DFT results

When interstitial As in cubic zinc telluride is calculated with DD-RSH-CAM, the d$_{NN}$(As–Zn) at q = +3 is 2.82 Å, the d$_{NN}$(As–Zn) at q = +1 is 2.35 Å and the d$_{NN}$(As–Zn) at q = -1 is 2.33 Å.